Calculated properties

Q: What does r²SCAN give for BaPt2Al5 (Immm)?
A: The ΔH_f is -0.87 eV/atom.

Q: What does r²SCAN give for Sc5Mg2Ni2Au (P4/mbm)?
A: The imaginary part of the interband dielectric function at 0.5 eV is 78, the imaginary part of the interband dielectric function at 0.75 eV is 61, the imaginary part of the interband dielectric function at 1 eV is 37, the imaginary part of the interband dielectric function at 1.25 eV is 23, the imaginary part of the interband dielectric function at 1.5 eV is 19 and the imaginary part of the interband dielectric function at 2 eV is 13.

Q: What does r2SCAN+rVV10 give for FrGdCdTe3 (Cmcm)?
A: The centre of gravity of the occupied Te 5s states with respect to the top of the valence band is -10.39 eV, the number of electrons in occupied 5p states per Te atom is 4.8 and the centre of gravity of the occupied Te 5p states with respect to the top of the valence band is -1.69 eV.

Task: estimate the r²SCAN result for NbRh3In2 (P4/mmm).
Answer: ⟨V_Bader⟩(Nb) 13.6 Å^3, ⟨V_Bader⟩(Rh) 17.9 Å^3 and ⟨V_Bader⟩(In) 14.9 Å^3